When the (110) La3YO6 surface (Ia-3, No. 206) is calculated with r2SCAN, the surface energy γ is 1.0 J/m^2. We ran r2SCAN on the (001) Ca4PI5 surface (C2/m, No. 12) and found that its surface energy γ is 0.1 J/m^2. We ran r2SCAN on the (001) NaYO2 surface (C2/c, No. 15) and found that its surface energy γ is 0.8 J/m^2. When the (10-1) NiGeO2 surface (P2_1, No. 4) is calculated with r²SCAN+U, the surface energy γ is 0.6 J/m^2. When the (103) Ca7Ge3N2 surface (I4/mmm, No. 139) is calculated with r2SCAN, the surface energy γ is 0.6 J/m^2. We ran r2SCAN on the (001) LiCr3O(PO4)3 surface (P2_1/m, No. 11) and found that its surface energy γ is 0.9 J/m^2. We ran r2SCAN on the (112) MnNiSi surface (Pnma, No. 62) and found that its surface energy γ is 1.9 J/m^2. We ran r2SCAN on the (0001) CdAl2O(BO3)2 surface (R32, No. 155) and found that its surface energy γ is 0.9 J/m^2. When the (0001) GeSi7 surface (R3m, No. 160) is calculated with r2SCAN (remark: may be polar), the surface energy γ is 1.6 J/m^2. When the (10-11) Na4Mg(SCN)6 surface (P-31c, No. 163) is calculated with r2SCAN (remark: perhaps lowered by a distortion), the surface energy γ is 0.2 J/m^2. We ran r2SCAN on the (010) Ca2Nb2O7 surface (Cmcm, No. 63) (remark: perhaps lowered by a distortion) and found that its surface energy γ is 0.8 J/m^2. We ran r2SCAN on the (102) Ta4NiGa surface (P4/mcc, No. 124) (no spin) and found that its surface energy γ is 2.9 J/m^2. When the (110) surface of BaAl3Si (I4mm) is calculated with r2SCAN, the surface energy γ is 0.8 J/m^2. We ran r2SCAN on the (110) Mo2MnB2 surface (P4/mbm, No. 127) and found that its surface energy γ is 3.4 J/m^2. We ran r2SCAN on the (0001) Y5Ge3 surface (P6_3/mcm, No. 193) and found that its surface energy γ is 1.2 J/m^2. When the (210) gamma-Ni2SiO4 surface is calculated with r²SCAN+U (remark: may be polar), the surface energy γ is 1.9 J/m^2. We ran r²SCAN+rVV10 on the (110) thortveitite-type In2Si2O7 surface and found that its surface energy γ is 1.2 J/m^2. When the (101) Ho(TeO3)Cl surface (Pnma, No. 62) is calculated with r²SCAN+rVV10, the surface energy γ is 0.7 J/m^2. When the (201) CoSeS surface (P2_13, No. 198) is calculated with r2SCAN, the surface energy γ is 0.7 J/m^2. When the (331) antifluorite Li2S surface (Fm-3m, No. 225) is calculated with r²SCAN+rVV10, the surface energy γ is 0.6 J/m^2. We ran r2SCAN on the (310) Zr5N4 surface (I4/m, No. 87) and found that its surface energy γ is 1.6 J/m^2. When the (11-1) C11H15BF2 surface (P-1, No. 2) is calculated with r²SCAN+rVV10, the surface energy γ is 0.2 J/m^2. When the (010) surface of HfVMo (Imma) is calculated with r2SCAN, the surface energy γ is 2.7 J/m^2. We ran r2SCAN on the (001) Li3MoO4 surface (Pmmn, No. 59) and found that its surface energy γ is 0.4 J/m^2.